Computed values

WC predicts that AlBNAs (R3m, no. 160) (remark: doubtful: the gap is so narrow that the bands may be inverted) has a direction-averaged hole mass mh (harmonic mean) of 0.309 m_e.
TASK gives Ca3S2Te (P-3m1, no. 164) a direction-averaged hole mass mh (harmonic mean) of 0.533 m_e.
DFT (PBEsol) predicts that RbSnH2 (C2, no. 5) (remark: doubtful) has a direction-averaged hole mass mh (harmonic mean) of 1.366 m_e.
DFT-LDA gives Ca2SnTe3 (Immm) a direction-averaged hole mass mh (harmonic mean) of 0.282 m_e, a VRH shear modulus G of 26.09 GPa, an E_VRH of 65.91 GPa, a Poisson's ratio (Hill) of 0.263 and a longitudinal wave velocity of the polycrystalline aggregate of 3.912 km/s.
DFT (PBEsol) predicts that Sc5AgSe8 (F-43m, no. 216) has a direction-averaged hole mass mh (harmonic mean) of 0.612 m_e, a VRH shear modulus G of 15.76 GPa, an E_VRH of 43.79 GPa, a second-order elastic constant C11 of 79.41 GPa, a second-order elastic constant C12 of 59.22 GPa and a second-order elastic constant C44 of 21.24 GPa.
BLYP+D3 gives InAl4N5 (Imm2) a direction-averaged hole mass mh (harmonic mean) of 1.124 m_e.
DFT (PBEsol) gives Na4GaICl4 (C2/m, no. 12) (remark: doubtful: two programs disagree under PBEsol) a direction-averaged hole mass mh (harmonic mean) of 0.999 m_e.
MN15-L gives TlHCl (I4/mmm, no. 139) a direction-averaged hole mass mh (harmonic mean) of 1.188 m_e.
DFT-LDA predicts that KClF2 (P6_3/mmc, no. 194) has a direction-averaged hole mass mh (harmonic mean) of 2.571 m_e.
EV93 gives ZrSi2C3 (Imm2, no. 44) a direction-averaged hole mass mh (harmonic mean) of 0.840 m_e.
optB86b-vdW gives NaRbBi2S4 (C2) a direction-averaged hole mass mh (harmonic mean) of 1.667 m_e.
DFT (PBEsol) gives MgZn3SeSTe2 (Pm) a direction-averaged hole mass mh (harmonic mean) of 0.262 m_e, a VRH shear modulus G of 22.19 GPa, an E_VRH of 58.46 GPa, a Poisson's ratio (Hill) of 0.317 and a longitudinal wave velocity of the polycrystalline aggregate of 4.141 km/s.